compound	case	theory	remark	crystal density [g/cc]	effective infrared-active mode frequency [cm⁻¹]
P42/nmc tetragonal Hf0.5Zr0.5O2 containing 12.5% yttrium and 6.25% molybdenum on the metal sites	stress-free, one quasi-random Hf13Zr13Y4Mo2O64 cell	r²SCAN+rVV10	the tetragonal cell is distorted, and is tetragonal only on average	7.759	246